DFT results

We ran TASK on V_As near the Al2O3/As-terminated In0.5Ga0.5As(001) interface (depth 6.8 Å into In0.5Ga0.5As from interface 1 (top As-terminated In0.5Ga0.5As(001)/Al2O3 interface), bonded to 2 Ga and 2 In) (remark: one site in one model; one charge is only metastable; includes a wider rearrangement of the stack; the same calculation in HSE06 missed its lab check) and found that its energy of the -1/-2 transition level relative to the valence-band edge of In0.5Ga0.5As is 1.01 eV.